SrMg2P2 (space group I4/mmm, tetragonal) by HSE06 => net moment 0.00 μB/atom
Lu3Sb5O12 (space group I-43m, cubic) by r2SCANh => net moment 0.00 μB/atom
LiGdSi (space group P-62m, hexagonal) by PBE => net moment 0.00 μB/atom
Na2Cd2O3 (space group I41md) by r2SCAN => net moment 0.00 μB/atom
AgYSe2 (space group R-3m) by r2SCAN => net moment 0.00 μB/atom
Tl4GdTe3 (space group I4/mcm, tetragonal) by r2SCAN+rVV10 (remark: the magnetic order is undecided) => net moment 0.94 μB/atom
LiCu2FeO4 (space group C2/c, monoclinic) by r2SCAN => net moment 0.00 μB/atom
BaUO3 (space group Imma, orthorhombic) by r2SCAN => net moment 0.40 μB/atom
Cs4Pu3O12 (space group I4/mmm, tetragonal) by r2SCAN => net moment 0.00 μB/atom
Ba4ScWReO12 (space group R3m) by r2SCAN => net moment 0.00 μB/atom
Au2HgIn2Sn (space group R3m) by r2SCAN => net moment 0.00 μB/atom
Rb2MgHgBr6 (space group P4/m) by r2SCAN => net moment 0.00 μB/atom
BaTiF5 (space group P212121) by r2SCAN => net moment 0.00 μB/atom
RbCd4As3 (space group R-3m, rhombohedral) by r2SCAN+rVV10 => net moment 0.00 μB/atom
Y2ReIr3B4 (space group C2, monoclinic) by PBE => net moment 0.00 μB/atom
LuTeF7 (space group P4212, tetragonal) by r2SCAN+D4 => net moment 0.00 μB/atom